Simulation summary

cyclo[C(CH(CH2)2)CCHC(CH3)(O)CCH]* + O* → cyclo[C(CH(CH)(CH2))CCHC(CH3)(O)CCH]* + OH* on Ru(10-15) by r2SCAN+rVV10//rev-vdW-DF2 (remark: not checked against measurements) -> reaction energy with each species adsorbed separately 0.00 eV
clean Mo(110), reaction Hf(OtBu)4 → C16H35HfO4* + H* (by C-H scission; Hf(OtBu)4 = tetrakis(tert-butoxo)hafnium), 1.54 nm² surface unit cell by rev-vdW-DF2//r2SCAN+rVV10 (remark: not checked against measurements) -> reaction energy from the separated reactants to the adsorbed products -2.85 eV